DFT results

According to r2SCAN, LiMnSi2B12 (Pnma, orthorhombic) has a calculated E_gap of 0.00 eV.
At the r2SCAN level, ZrNbSi2 (P-6m2, hexagonal) shows a calculated E_gap of 0.00 eV.
According to r2SCAN+rVV10, Sc2SiTe5 (P2_1/c, monoclinic) (nonmagnetic calculation) has a calculated E_gap of 0.75 eV.
At the HSE06 level, Pd3Sc2S6 (C2/m, monoclinic) shows a calculated E_gap of 0.79 eV.